First-principles data

DFT-r2SCAN gives Pd3AgZn (C2/m) a V/N of 15 A^3/atom.
optPBE-vdW predicts that TiNi2Si3 (I4/mmm) has an electronic density of states near the Fermi level (within about 0.4 eV) of 0.459 states/eV per atom.
DFT-r2SCAN gives Sc3Ru2Au (P4/mmm) an electronic density of states near the Fermi level (within about 0.4 eV) of 0.402 states/eV per atom.
DFT-PBEsol predicts that a neutral C interstitial in Ta4Cr9 (R-3m) (52-atom cell) has an electronic density of states near the Fermi level (within about 0.4 eV) of 0.891 states/eV per atom.
r2SCAN+D3(BJ) gives Hf on the Y site (site 2 of 2) in YInO3 (P6_3cm) (1 in 6) a substitution energy of 1.1 eV.
DFT-r2SCAN gives a neutral Rh antisite on the Au site (next to 2 Au and 6 Bi) in RhAu2Bi4 (C2/m) (28-atom cell, from the pure elements) an E_form of 0.1 eV.
DFT-HSE06 gives the (100) surface of PdAu (Pmma) (11.7 Å film) (remark: doubtful: it includes the strain energy of another functional's geometry) an E_surf of 1.1 J/m².
SevenNet-l3i5 (machine-learned potential) predicts that Mo2Ru4CuAl(11-20) (R-3m) (4.3 Å film) has an E_surf of 2.1 J/m².